Calculated properties

1. diffusion of the interstitial N along the (211) twin boundary in C11b MoSi2: DFT-PBEsol (remark: not checked against measurements) migration barrier (along [1-20]) 0.90 eV, migration barrier (along [21-5]) 0.90 eV, migration barrier in the easiest direction minus the bulk's -0.04 eV, migration barrier in the easiest direction minus the bulk's, plus the segregation energy -1.96 eV
2. alpha-alumina in No. 167, N_i defect, total spin moment of 0 μB in the +3 charge state and 1 μB in the +2 charge state: HSE06 + one-dimensional multiphonon theory (remark: the same atoms are lower as another defect; the carrier changes its orbital on the way; the repulsion is overstated; depends on where the coupling is taken; such values missed their lab check badly, and real capture can be far faster) direct multiphonon capture cross-section at 300 K (hole capture at charge +2) 3.9e-23 cm², direct multiphonon capture cross-section at 450 K (hole capture at charge +2) 9.2e-22 cm², direct multiphonon capture coefficient at 300 K (hole capture at charge +2) 3.1e-16 cm³/s, activation energy of the capture cross-section near 300 K (hole capture at charge +2) 0.21 eV
3. reactant complex of the gas-phase reaction Ru(cymene) + Si(OH)3(Si(OH)3) → Ru(Si(OH)3)2(cymene), triplet; second reactant: a molecular model of an oxygen vacancy, which is an Si-Si bond; surface modeled: silica; cymene: p-cymene: PW6B95-D3(BJ)//ωB97X-D3(BJ) (ωB97X-V for some structures) (remark: not checked against measurements) enthalpy at 298 K relative to the separated reactants -92.9 kJ/mol
4. polar o-phase (Pca21) ZrO2 (001) film with 6 layers of metal ions and vacuum on both sides, polar axis c, 1×2 cell, with 2 × (OH⁻ added on the positive face and H⁺ added on the negative face), doped with 1 Y for Zr and 1 interstitial H per 53 Å² cell, dopants in the middle layers: r²SCAN on r²SCAN+rVV10 geometries (remark: not checked against measurements) solution energy (taking up bixbyite Y2O3 and H2O and giving off monoclinic ZrO2) -0.127 eV per Y
5. diamond(100)-(2×1), with one H on each dimer atom, after replacing 1.0 H per nm² by Cl, lateral cell area of 1.01 nm²: RPBE//r²SCAN+rVV10 (remark: r2SCAN+rVV10 missed its lab check on level shifts) shift of the vacuum level from the unmodified surface (against the potential deep in the slab) 0.40 eV
6. reaction of Zr(OH)2Cl2 with H2O to form Zr(OH)3Cl and HCl in the gas phase: CCSD(T)//ωB97X-D3(BJ) (remark: the same calculation in ωB97M-V missed its lab check on transition metals' reaction enthalpies) reaction enthalpy at 298 K 28.8 kJ/mol
7. Ru2Al3 in No. 139, Fe_Al defect, lowest-energy inequivalent site: DFT-r2SCAN (remark: not checked against measurements) solution energy (against bulk Fe and bulk Al) 1.47 eV
8. SiC in P63mc, cleavage on the (10-10) plane, wurtzite structure, cut between atomic planes 1.77 Å apart, with Si and C outermost on both sides: DFT-r2SCAN (remark: on a k-mesh that may miss the band edges) calculated band gap (at a rigid opening of 0.15 Å) 2.71 eV, calculated band gap (at a rigid opening of 0.3 Å) 2.70 eV, calculated band gap (at a rigid opening of 0.45 Å) 2.43 eV, calculated band gap (at a rigid opening of 0.52 Å) 2.23 eV, calculated band gap (at a rigid opening of 0.6 Å) 2.00 eV, calculated band gap (at a rigid opening of 0.8 Å) 1.40 eV
9. rutile titanium dioxide, substitutional vanadium on the Ti site, charge -1, spin 1, about D2h symmetry, nucleus: Ti with 6 O at 1.89 to 2.00 Å, 2.92 Å from the atom with the most spin, mean of 2 alike: DFT-HSE06 (remark: hardly checked against measurements for such a metal) isotropic ⁴⁷Ti hyperfine coupling a -1.25 MHz, axial ⁴⁷Ti hyperfine coupling b (A∥ = a + 2b) -0.07 MHz
10. an extra Mo atom in amorphous Hf2Si2O5N2, charge +3, mean over cells' lowest sites: DFT-r2SCAN (remark: a learned potential made the glass) Bader charge of Mo 1.83 e, net spin moment 3 μB
11. bare W(110), C atom (bonded to 2 H, C and Zn, and to W of the surface) of intact adsorbed ZnEt2, coverage 0.88 per nm²: r²SCAN ΔSCF on r²SCAN+rVV10 geometries (remark: not checked against measurements; at best metastable, as a reacted form is lower) core-level C 1s binding-energy shift (relative to C bonded to 2 H, C and Zn in gaseous ZnEt2, after adding the adsorbate-free surface's work function) -0.81 eV, initial-state part of the C 1s shift (relative to C bonded to 2 H, C and Zn in gaseous ZnEt2, after adding the adsorbate-free surface's work function) 1.82 eV, final-state (screening) part of the C 1s shift (relative to C bonded to 2 H, C and Zn in gaseous ZnEt2, after adding the adsorbate-free surface's work function) -2.63 eV
12. ZrSiO4 (zirconium silicate) in No. 141, F_O-V_O complex, charge 0, spin 1/2, about Cs symmetry, nucleus: O with 1 Si at 1.68 Å and 2 Zr at 2.13 to 2.27 Å, 1.68 Å from the atom with the most spin, mean of 2 alike: DFT-HSE06 (remark: this charge is never the stable one) isotropic ¹⁷O hyperfine coupling a -2.28 MHz, axial ¹⁷O hyperfine coupling b (A∥ = a + 2b) -2.74 MHz, quadrupole coupling eQVzz/h of ¹⁷O -3.18 MHz, field-gradient asymmetry η 0.71, net spin on the atom (in its Voronoi cell) 0.018 electrons, net p spin on the atom (in its PAW sphere) 0.008 electrons
13. P on In's site near the interface of pseudomorphic In0.5Ga0.5As on InP(001), 6.8 Å into the InP from interface 1, at a site bonded to 4 P: HISS (remark: one site in one model; the same calculation in HSE06 missed its lab check) transition level above valence band of In0.5Ga0.5As (+2/+1) 0.60 eV, transition level above valence band of In0.5Ga0.5As (+1/0) 0.74 eV
14. wet-etch step in which HF and H3O⁺ in water jointly break the Ga-O bond of the Ga2O3 cluster model GaCl2(H2O)-OGa(OH)2(H2O), 3 additional explicit water molecules, 1 M preassociated etchant, incoming ligand binds to the metal first: ωB97M-V/C-PCM//B3LYP-D4 (remark: this method missed its lab check; rough, as its top isn't a saddle; the metal has fewer neighbors than in many solids, so may react far more easily than its film; the metal may hold too few waters; ωB97M-V's barriers on metals are below measured ones; forms with a further bridge, which can be much lower, were left out) Gibbs energy barrier at 25 °C (largest rise from the reactants or any minimum reached first) 25.6 kJ/mol, log10 of the Eyring rate per bond in s⁻¹ (25 °C, 1 mol/L of preassociated etchant) 8.3
15. reaction SiH3N(CH3)2* → N(CH3)2* + SiH3* on Co/Si-terminated CoSi(100) precovered with 4.3 PF3 per nm², simulation cell of 1.17 nm² in the surface plane: harmonic transition-state theory on RPBE//rev-vdW-DF2 (remark: only an estimate, as no saddle converged; may be too fast, as any rise to the separated fragments isn't counted) log10 of the reaction probability per collision from the gas (300 °C, if the layer doesn't block it) -35.8
16. amorphous indium gallium oxide with an atomic In:Ga ratio of 1:1, O atom (neighbours Ga at 1.86 Å (which has 4 O), In at 2.09 Å (5 O), In at 2.12 Å (6 O)), melt-quench model no. 8, without defects, 1 eV smearing, energy calibration from the experimental ZnO peak position: r²SCAN with half a core hole (remark: such values missed their lab check; a learned potential made the glass) onset of the O K-edge absorption (where the cross-section reaches 0.25 Mb) 531.98 eV, centroid of the O K-edge absorption (over 528 to 548 eV) 538.89 eV, peak energy of the O K-edge absorption (1st of 4 peaks) 534.0 eV, peak energy of the O K-edge absorption (2nd of 4 peaks) 538.1 eV, peak energy of the O K-edge absorption (3rd of 4 peaks) 543.0 eV, peak energy of the O K-edge absorption (4th of 4 peaks) 546.9 eV
17. an O dangling bond (backed by one Al) with added H near the interface of amorphous Al2O3 on monolayer WSe2, 1.0 Å into the amorphous Al2O3 from interface 2: HISS (remark: one site in one model; a lower structure may be missing; not checked against measurements) binding energy (positive if bound) relative to a free H atom (charge 0 before and after) 5.25 eV
18. I-covered (11.5 per nm²) rearranged C54-TiSi2(001), starting from the bare surface, reaction 1/2 I2(g) → I(surface), lateral cell area of 1.57 nm²: r²SCAN+rVV10 (remark: not checked against measurements; a rebuilt layer, which a real surface needn't reach) mean reaction energy (from zero up to this coverage) -1.28 eV, mean reaction energy (from 7.7 per nm² up to this coverage) -0.61 eV
19. bixbyite yttrium oxide, Ge_Y-Zr_Y complex, charge +1, spin 1/2, on the Y site with 6 O at a mean 2.28 Å and the Y site with 6 O at a mean 2.28 Å, about C1 symmetry, nucleus: O with 1 Ge at 1.85 Å and 3 Y at 2.34 to 2.52 Å, 1.85 Å from the atom with the most spin: DFT-HSE06 (remark: this charge is never the stable one) isotropic ¹⁷O hyperfine coupling a -49.5 MHz, axial ¹⁷O hyperfine coupling b (A∥ = a + 2b) -13.2 MHz, quadrupole coupling eQVzz/h of ¹⁷O -5.37 MHz, field-gradient asymmetry η 0.09, net spin on the atom (in its Voronoi cell) 0.081 electrons, net s spin on the atom (in its PAW sphere) 0.006 electrons
20. GaN (gallium nitride), Ca_Ga-Sn_Ga complex, charge state +1, total spin 1/2, approximate point group C1: r²SCAN on HSE06 geometries net spin on all the Ca atoms 0.04 electrons, net spin on all the Ga atoms -0.03 electrons, net spin on all the N atoms 0.99 electrons, net spin on all the Sn atoms 0.00 electrons
21. Sb-doped Zn2SnO4 (P4122), 6.25% Sb_Zn, 1.5×10²¹ cm⁻³, supercell with periodic neutral dopants, first shell 4 O, lattice vectors of the undoped host (r2SCAN), local symmetry 2: DFT-r2SCAN (remark: not checked against measurements) change from spin-orbit coupling in the Fermi level's depth in the band (undoped host with as many electrons in rigid bands) 0.000 eV
22. polar o-phase (Pca21) Hf0.5Zr0.5O2 (111) film with 6 layers of metal ions and vacuum on both sides, polar axis c, Hf and Zr in alternate planes, with 1 × (OH⁻ added on the positive face and H⁺ added on the negative face), doped with 2 N for O and 1 O vacancy per 45 Å² cell, dopants in the outermost cation layer at the polarization's positive face: LDA on r²SCAN+rVV10 geometries (remark: the same calculation in r2SCAN+rVV10 missed its lab check; includes a lasting rearrangement of the host) segregation energy from the film's middle (negative if favorable) -0.890 eV per N
23. In-Ga-Zn oxide (amorphous, 1:4:1 metal atomic ratio), O atom (bonded to 2 Ga; 2.99 Å from the defect) at an O vacancy holding one H (charge -1; as H on metal; the missing O was bonded to 2 Ga and 1 Zn; nearest metals Ga at 1.3 Å, Ga at 1.7 Å, Zn at 2.1 Å, Ga at 3.0 Å and Ga at 3.5 Å): HSE06 on r²SCAN geometries (remark: such values missed their lab check; a learned potential made the glass; metals trap two of the electrons, and in HSE06 such forms are almost never as stable as charge +1) quadrupole coupling C_Q of ¹⁷O -5.27 MHz
24. Ge_2Si≡Ge• defect near the interface of SiO2 on unstrained Si0.25Ge0.75(001), 0.5 Å into the Si0.25Ge0.75 from interface 2, total charge 0, reaction: Ge• + HCl → Ge-Cl + H: r²SCAN+rVV10 (remark: one path at one site in one model; the released atom ends up bonded, not free; more than one step, with one saddle converged; not checked against measurements) energy of the transition state relative to the neutral dangling bond alone and HCl in the gas 0.45 eV
25. amorphous In-Zn oxide (In:Zn = 5:1), O atom (of a hydroxyl; neighbours Zn at 2.17 Å (which has 5 O), In at 2.19 Å (5 O), In at 2.34 Å (6 O); H at 0.969 Å; 0.97 Å from the defect) at interstitial H (charge +1; as a hydroxyl; nearest metals Zn at 2.5 Å, In at 2.6 Å, In at 2.6 Å, In at 3.0 Å and Zn at 3.2 Å): DFT-r2SCAN (remark: such values missed their lab check; a learned potential made the glass) quadrupole coupling C_Q of ¹⁷O -6.23 MHz, field-gradient asymmetry η 0.29
26. Mo(110), with half a layer of O in threefold hollows (2×1), band of the symmetric Mo-N stretch of NH bonded to two Mo and N (mixed with the skeletal bend at NH bonded to two Mo and N; one mode per cell) at the reacting site after the step N2H4 → NHNH2* + H* (N2H4 dissociates at a bond to H), 1.1 nm² cell: rev-vdW-DF2 (remark: the product may have lower forms) mean length of the stretching bonds 2.145 Å
27. Si (silicon), Ge_Si-Fe_i complex, total spin moment of 3 μB in the +1 charge state and 2 μB in the 0 charge state: HISS (remark: the pair isn't bound at some charges) mass-weighted displacement ΔQ between the charge states (+1/0) 1.08 amu^½ Å, largest displacement of an atom between the charge states (+1/0) 0.10 Å
28. gaseous PMe2(NEt2), name: (diethylamino)dimethylphosphine: G0W0@ωB97X-D3(BJ)//ωB97X-D3(BJ) binding energy of occupied level 13 (counted from the highest, with levels of like energy grouped) 17.6 eV, binding energy of occupied level 14 (counted from the highest, with levels of like energy grouped) 19.7 eV
29. beta-gallium oxide in No. 12, Re_Ga defect, charge +3, spin 1/2, on the Ga site with 6 O at a mean 2.00 Å, about Cs symmetry, nucleus: Ga with 4 O at 1.81 to 1.94 Å, 3.53 Å from the atom with the most spin, mean of 2 alike: PBEsol on HSE06 geometries (remark: the isotropic part lacks core polarization) isotropic ⁶⁹Ga hyperfine coupling a 14.2 MHz, axial ⁶⁹Ga hyperfine coupling b (A∥ = a + 2b) 1.13 MHz
30. WC (tungsten carbide) in No. 187, Re diffusion via vacancies, W-site substitutional–vacancy pair, vacancy also on the W site: DFT-r2SCAN Bader charge of Re (in the lowest state) 1.08 e, magnetic moment of Re (in the lowest state) 0 μB, relaxation volume (in the lowest state) -3.5 Å³, shortest Re-C distance (in the lowest state) 2.18 Å
31. Mo3Si (trimolybdenum silicide) in No. 223, P_i defect, additional low-energy P_i geometry, neighbours Si ×1 and Mo ×5, nearest pristine-lattice Si site at 1.42 Å: r²SCAN+rVV10 on rescaled r²SCAN geometries (remark: not checked against measurements) relative energy (above r2SCAN's most stable site, which has P next to 1 Si and 3 Mo, host Si displaced off the lattice sites; without zero-point energy) 0.00 eV
32. aqueous cleavage of the Si-O bond of Si(OH)F2-OH by HF2⁻ with NH4⁺, associative mechanism, 3 additional explicit waters, preformed etchant complex at 1 mol/L: ωB97M-V/C-PCM//B3LYP-D4 (remark: this method missed its lab check) Gibbs energy of the reactant complex relative to the separated reactants (25 °C) 8.9 kJ/mol, Gibbs energy of the first transition state relative to the separated reactants (Si-F forms and H transfer, 25 °C) 28.6 kJ/mol, Gibbs energy of the first intermediate relative to the separated reactants (adduct, 25 °C) -6.1 kJ/mol, Gibbs energy of the second intermediate relative to the separated reactants (adduct, 25 °C) 13.1 kJ/mol, Gibbs energy of the third transition state relative to the separated reactants (Si-O breaks, 25 °C) 26.6 kJ/mol, Gibbs energy of the product complex relative to the separated reactants (25 °C) -22.2 kJ/mol